Calculated properties

| formula | system | functional | maximum long-time d-shell magnetic moment in the paramagnetic phase [Bohr magnetons] | maximum short-time (τ = 0) d-shell moment [Bohr magnetons] |
|---|---|---|---|---|
| rosiaite-type MnSb2O6 | Bi_Sb center, x_Bi = 16.7% | PBEsol+DMFT | 4.878 | 4.890 |